{"compound": "amorphous In-Zn oxide (In:Zn = 1:5)", "system": "metal with a share of the trapped electrons at an O vacancy holding one H (charge -1; with two electrons trapped on metals)", "method": "HSE06 ΔSCF on r²SCAN geometries", "remark": "not checked against measurements; a learned potential made the glass; without the cell's charged background, about 0.2 eV higher per unit of positive charge; most sites may ionize in a larger cell; most sites are probably less stable than at charge +1", "core-level Zn 2p binding-energy shift (relative to its element's mean in the defect-free film, mean over 6 sites where that is Zn) [eV]": 0.15, "core-level Zn 2p binding-energy shift (relative to its element's mean in the defect-free film, lowest of 6 sites where that is Zn) [eV]": -0.29, "core-level Zn 2p binding-energy shift (relative to its element's mean in the defect-free film, highest of 6 sites where that is Zn) [eV]": 0.60}
{"compound": "melt-quenched amorphous InGaZnO4 (quench rate 270 K/ps)", "system": "Zn atom (neighbours O at 1.85, 1.93, 2.06 and 2.16 Å; nearest metal In at 2.98 Å; 2.73 Å from the defect) at interstitial H (charge +1; as a hydroxyl; nearest metals Zn at 2.6 Å, Zn at 2.6 Å, Zn at 2.7 Å, In at 2.9 Å and Ga at 3.1 Å)", "method": "HSE06 ΔSCF on r²SCAN geometries", "remark": "not checked against measurements; a learned potential made the glass; without the cell's charged background, about 0.2 eV higher per unit of positive charge", "core-level Zn 2p binding-energy shift (relative to its element's mean in the defect-free film) [eV]": 0.24}
{"compound": "a-In-Zn-O (cation ratio In:Zn = 1:3)", "system": "Zn atom (neighbours O at 1.95, 2.00 and 2.05 Å; H at 1.69 Å; nearest metal Zn at 2.93 Å; 1.69 Å from the defect) at interstitial H (charge -1; as H on metal; nearest metals Zn at 1.7 Å, In at 1.9 Å, Zn at 2.6 Å, Zn at 2.8 Å and Zn at 3.2 Å)", "method": "r²SCAN ΔSCF", "remark": "not checked against measurements; a learned potential made the glass; usually not the lowest form at this charge; without the cell's charged background, about 0.2 eV higher per unit of positive charge", "core-level Zn 2p binding-energy shift (relative to its element's mean in the defect-free film) [eV]": -0.06}
{"compound": "amorphous In-Ga-Zn-O (In:Ga:Zn = 1:1:4)", "system": "Zn atom (with a share of the trapped electrons; neighbours O at 1.98, 2.00 and 2.02 Å; nearest metal Zn at 2.52 Å; 1.86 Å from the defect) at an O vacancy (charge 0; the missing O was bonded to 4 Zn; nearest metals Zn at 1.5 Å, Zn at 1.8 Å, Zn at 1.9 Å, Zn at 3.2 Å and Zn at 3.3 Å)", "method": "r²SCAN ΔSCF", "remark": "not checked against measurements; a learned potential made the glass", "core-level Zn 2p binding-energy shift (relative to its element's mean in the defect-free film) [eV]": -0.10}
{"compound": "amorphous In-Ga-Zn-O (In:Ga:Zn = 3:1:2)", "system": "Zn atom (with a share of the trapped electrons; neighbours O at 1.95, 2.03 and 2.06 Å; nearest metal Ga at 2.42 Å; 1.85 Å from the defect) at an O vacancy (charge 0; the missing O was bonded to 1 In, 1 Ga and 2 Zn; nearest metals Ga at 1.8 Å, Zn at 1.9 Å, Zn at 2.4 Å, In at 2.5 Å and In at 3.4 Å)", "method": "r²SCAN ΔSCF", "remark": "not checked against measurements; a learned potential made the glass", "core-level Zn 2p binding-energy shift (relative to its element's mean in the defect-free film) [eV]": -0.01}
{"compound": "amorphous In-Ga-Zn-O (In:Ga:Zn = 1:3:6)", "system": "Zn atom (neighbours O at 1.87, 1.96 and 1.98 Å; H at 1.77 Å; nearest metal Zn at 2.91 Å; 1.72 Å from the defect) at an O vacancy holding one H (charge +1; as H on metal; the missing O was bonded to 1 Ga and 3 Zn; nearest metals Zn at 1.7 Å, Zn at 1.9 Å, Zn at 2.2 Å, Ga at 2.9 Å and Zn at 2.9 Å)", "method": "LAK ΔSCF on r²SCAN geometries", "remark": "not checked against measurements; a learned potential made the glass; without the cell's charged background, about 0.2 eV higher per unit of positive charge", "core-level Zn 2p binding-energy shift (relative to its element's mean in the defect-free film) [eV]": 0.10}
{"compound": "amorphous In-Ga-Zn-O (In:Ga:Zn = 5:1:3)", "system": "Zn atom (with a share of the trapped electrons; neighbours O at 1.97, 2.02 and 2.04 Å; nearest metal Zn at 2.51 Å; 1.67 Å from the defect) at an O vacancy (charge 0; the missing O was bonded to 2 In and 2 Zn; nearest metals Zn at 1.7 Å, Zn at 1.8 Å, In at 2.4 Å, In at 2.7 Å and Zn at 2.7 Å)", "method": "HSE06 ΔSCF on r²SCAN geometries", "remark": "not checked against measurements; a learned potential made the glass", "core-level Zn 2p binding-energy shift (relative to its element's mean in the defect-free film) [eV]": -0.01}
{"compound": "amorphous In-Ga-Zn-O (In:Ga:Zn = 2:1:1)", "system": "Zn atom (neighbours O at 1.97, 2.01, 2.03 and 2.49 Å; H at 1.66 Å; nearest metal Zn at 3.04 Å; 1.66 Å from the defect) at an O vacancy holding two H (charge 0; as two H on metals; the missing O was bonded to 1 In, 1 Ga and 2 Zn; nearest metals In at 1.9 Å, Ga at 2.0 Å, Zn at 2.1 Å, Zn at 2.2 Å and Zn at 3.6 Å)", "method": "LAK ΔSCF on r²SCAN geometries", "remark": "not checked against measurements; a learned potential made the glass", "core-level Zn 2p binding-energy shift (relative to its element's mean in the defect-free film) [eV]": 0.20}
{"compound": "a-In-Zn-O (cation ratio In:Zn = 1:2)", "system": "Zn atom (neighbours O at 2.00, 2.05, 2.10, 2.19 and 2.24 Å; nearest metal Zn at 2.93 Å), defect-free, quenched sample 2", "method": "LAK ΔSCF on r²SCAN geometries", "remark": "not checked against measurements; a learned potential made the glass", "core-level Zn 2p binding-energy shift (relative to its element's mean in the defect-free film) [eV]": -0.10}
{"compound": "zinc monoxide", "system": "arsenic-on-oxygen substitution (As_O), charge -1, atom: Zn with 3 O at 1.99 Å and 1 As at 2.28 Å, 2.3 Å from the defect", "method": "r²SCAN ΔSCF", "remark": "such values missed their lab check, which had only other elements", "core-level Zn 2p binding-energy shift (relative to the perfect crystal) [eV]": -0.61, "initial-state part of the Zn 2p shift (relative to the perfect crystal) [eV]": -0.03, "final-state (screening) part of the Zn 2p shift (relative to the perfect crystal) [eV]": -0.58}
{"compound": "amorphous In-Ga-Zn-O (In:Ga:Zn = 2:2:1)", "system": "Zn atom (neighbours O at 1.92, 1.93 and 2.05 Å; H at 1.64 Å; nearest metal In at 3.03 Å; 1.64 Å from the defect) at interstitial H (charge -1; as H on metal; nearest metals Zn at 1.6 Å, In at 1.9 Å, In at 3.0 Å, Zn at 3.3 Å and Zn at 3.3 Å)", "method": "HSE06 ΔSCF on r²SCAN geometries", "remark": "not checked against measurements; a learned potential made the glass; usually not the lowest form at this charge; includes a lasting rearrangement of the glass; without the cell's charged background, about 0.2 eV higher per unit of positive charge", "core-level Zn 2p binding-energy shift (relative to its element's mean in the defect-free film) [eV]": -0.16}
{"compound": "amorphous Al2O3 film on amorphous InGaZn4O7", "system": "Zn atom (bonded to 3 O at 1.93 to 2.00 Å; 0.2 Å into the amorphous InGaZn4O7 from the interface) in a stack", "method": "PBEsol ΔSCF on HSE06 geometries", "remark": "atoms' shifts narrowly missed their lab check; one small model of the interface", "core-level Zn 2p binding-energy shift (relative to the mean line inside the amorphous InGaZn4O7) [eV]": 1.14, "initial-state part of the Zn 2p shift (relative to the mean line inside the amorphous InGaZn4O7) [eV]": 0.87, "final-state (screening) part of the Zn 2p shift (relative to the mean line inside the amorphous InGaZn4O7) [eV]": 0.27}
{"compound": "amorphous In-Ga-Zn-O (In:Ga:Zn = 1:1:2)", "system": "Zn atom (neighbours O at 1.90, 1.94, 1.94 and 2.02 Å; nearest metal Zn at 3.07 Å; 2.49 Å from the defect) at interstitial H (charge +1; as a hydroxyl; nearest metals Zn at 2.5 Å, Zn at 2.6 Å, Zn at 2.6 Å, Zn at 2.9 Å and Zn at 3.0 Å)", "method": "HSE06 ΔSCF on r²SCAN geometries", "remark": "not checked against measurements; a learned potential made the glass; includes a lasting rearrangement of the glass; without the cell's charged background, about 0.2 eV higher per unit of positive charge", "core-level Zn 2p binding-energy shift (relative to its element's mean in the defect-free film) [eV]": 0.21}
{"compound": "amorphous HfO2 film on amorphous InGaZn4O7", "system": "Zn atom (bonded to 5 O at 2.04 to 2.17 Å; 1.7 Å into the amorphous HfO2 from the interface) in a stack", "method": "HSE06 ΔSCF", "remark": "atoms' shifts narrowly missed their lab check; one small model of the interface; includes this model's interface dipole", "core-level Zn 2p binding-energy shift (relative to the mean line inside the amorphous InGaZn4O7) [eV]": -0.21}
{"compound": "a-Ga-Zn-O (cation ratio Ga:Zn = 1:5)", "system": "Zn atom (neighbours O at 1.92, 1.95, 1.95 and 2.18 Å; nearest metal Zn at 2.84 Å; 3.42 Å from the defect) at an O vacancy (charge +2; the missing O was bonded to 4 Zn; nearest metals Zn at 2.3 Å, Zn at 2.7 Å, Zn at 2.8 Å, Zn at 3.4 Å and Zn at 3.7 Å)", "method": "HSE06 ΔSCF on r²SCAN geometries", "remark": "not checked against measurements; a learned potential made the glass; without the cell's charged background, about 0.2 eV higher per unit of positive charge", "core-level Zn 2p binding-energy shift (relative to its element's mean in the defect-free film) [eV]": -0.19}
{"compound": "amorphous Al2O3 on amorphous In3GaZn2O8", "system": "Zn atom (bonded to 3 O at 1.94 to 2.00 Å and 1 In at 2.75 Å; 2.1 Å from the defect's centre; 1.5 Å into the amorphous In3GaZn2O8 from the interface) at an O vacancy with added 2 H (charge +2; 2.0 Å into the amorphous In3GaZn2O8 from the interface) in a stack", "method": "HSE06 ΔSCF", "remark": "atoms' shifts narrowly missed their lab check; one small model of the interface; includes a wider rearrangement of the stack; the passivant doesn't stay bonded at the defect", "core-level Zn 2p binding-energy shift (relative to the mean line inside the amorphous In3GaZn2O8 without the defect) [eV]": 0.61}
{"compound": "amorphous In-Ga-Zn-O (In:Ga:Zn = 3:1:1)", "system": "Zn atom (neighbours O at 1.91, 1.94 and 2.01 Å; H at 1.70 Å; nearest metal Zn at 2.97 Å; 1.7 Å from the defect) at interstitial H (charge -1; as H on metal; nearest metals Zn at 1.7 Å, In at 1.9 Å, Zn at 2.3 Å, In at 2.7 Å and In at 3.3 Å)", "method": "LAK ΔSCF on r²SCAN geometries", "remark": "not checked against measurements; a learned potential made the glass; usually not the lowest form at this charge; includes a lasting rearrangement of the glass; without the cell's charged background, about 0.2 eV higher per unit of positive charge", "core-level Zn 2p binding-energy shift (relative to its element's mean in the defect-free film) [eV]": -0.06}
{"compound": "amorphous In-Ga-Zn oxide (In:Ga:Zn = 4:2:3)", "system": "Zn atom (neighbours O at 1.94, 2.06 and 2.08 Å; H at 1.63 Å; nearest metal In at 3.13 Å; 1.63 Å from the defect) at interstitial H (charge -1; as H on metal; nearest metals Zn at 1.6 Å, In at 1.9 Å, In at 2.4 Å, In at 3.1 Å and In at 3.2 Å)", "method": "LAK ΔSCF on r²SCAN geometries", "remark": "not checked against measurements; a learned potential made the glass; usually not the lowest form at this charge; includes a lasting rearrangement of the glass; without the cell's charged background, about 0.2 eV higher per unit of positive charge", "core-level Zn 2p binding-energy shift (relative to its element's mean in the defect-free film) [eV]": 0.08}
{"compound": "amorphous In-Ga-Zn-O (In:Ga:Zn = 5:1:6)", "system": "Zn atom (neighbours O at 1.91, 1.93, 1.97 and 2.33 Å; nearest metal Zn at 2.84 Å; 2.9 Å from the defect) at interstitial H (charge +1; as a hydroxyl; nearest metals Zn at 2.6 Å, In at 2.7 Å, In at 2.7 Å, In at 2.9 Å and Zn at 2.9 Å)", "method": "HSE06 ΔSCF on r²SCAN geometries", "remark": "not checked against measurements; a learned potential made the glass; without the cell's charged background, about 0.2 eV higher per unit of positive charge", "core-level Zn 2p binding-energy shift (relative to its element's mean in the defect-free film) [eV]": 0.16}
{"compound": "amorphous SiO2 film on amorphous InGaZnO4", "system": "Zn atom (bonded to 4 O at 1.95 to 2.09 Å; 6.3 Å into the amorphous InGaZnO4 from the interface) in a stack", "method": "HSE06 ΔSCF", "remark": "atoms' shifts narrowly missed their lab check; one small model of the interface", "core-level Zn 2p binding-energy shift (relative to the mean line inside the amorphous InGaZnO4) [eV]": 0.21}
{"compound": "amorphous In-Ga-Zn-O (In:Ga:Zn = 2:1:2)", "system": "Zn atom (neighbours O at 1.94, 1.95 and 2.08 Å; H at 1.70 Å; nearest metal Zn at 2.75 Å; 1.7 Å from the defect) at interstitial H (charge -1; as H on metal; nearest metals Zn at 1.7 Å, In at 1.8 Å, In at 2.4 Å, In at 3.1 Å and Zn at 3.6 Å)", "method": "LAK ΔSCF on r²SCAN geometries", "remark": "not checked against measurements; a learned potential made the glass; usually not the lowest form at this charge; without the cell's charged background, about 0.2 eV higher per unit of positive charge", "core-level Zn 2p binding-energy shift (relative to its element's mean in the defect-free film) [eV]": 0.02}
{"compound": "amorphous In-Zn oxide (In:Zn = 2:1)", "system": "Zn atom (neighbours O at 1.99, 2.02 and 2.04 Å; H at 1.62 Å; nearest metal In at 2.90 Å; 1.62 Å from the defect) at an O vacancy holding one H (charge +1; as H on metal; the missing O was bonded to 3 In and 1 Zn; nearest metals Zn at 1.8 Å, In at 2.1 Å, In at 2.3 Å, In at 2.6 Å and In at 3.4 Å)", "method": "LAK ΔSCF on r²SCAN geometries", "remark": "not checked against measurements; a learned potential made the glass; without the cell's charged background, about 0.2 eV higher per unit of positive charge", "core-level Zn 2p binding-energy shift (relative to its element's mean in the defect-free film) [eV]": 0.36}
{"compound": "cassiterite (tin(IV) oxide)", "system": "zinc-on-tin substitution adjacent to a tantalum-on-tin substitution (Zn_Sn–Ta_Sn), charge -1, atom: Zn with 6 O at 2.04 to 2.30 Å, part of the defect", "method": "r²SCAN ΔSCF", "remark": "such values missed their lab check, which had only other elements", "core-level Zn 2p binding-energy shift (relative to Zn on Sn's site at charge -2) [eV]": 0.89, "initial-state part of the Zn 2p shift (relative to Zn on Sn's site at charge -2) [eV]": 0.91, "final-state (screening) part of the Zn 2p shift (relative to Zn on Sn's site at charge -2) [eV]": -0.02}
{"compound": "amorphous In-Ga-Zn-O (In:Ga:Zn = 1:3:2)", "system": "metal with a share of the trapped electrons at an O vacancy holding one H (charge -1; with two electrons trapped on metals)", "method": "r²SCAN ΔSCF", "remark": "not checked against measurements; a learned potential made the glass; without the cell's charged background, about 0.2 eV higher per unit of positive charge; most sites may ionize in a larger cell; some sites include a lasting rearrangement of the glass; most sites are probably less stable than at charge +1", "core-level Zn 2p binding-energy shift (relative to its element's mean in the defect-free film, mean over 5 sites where that is Zn) [eV]": -0.22, "core-level Zn 2p binding-energy shift (relative to its element's mean in the defect-free film, lowest of 5 sites where that is Zn) [eV]": -0.83, "core-level Zn 2p binding-energy shift (relative to its element's mean in the defect-free film, highest of 5 sites where that is Zn) [eV]": 0.38}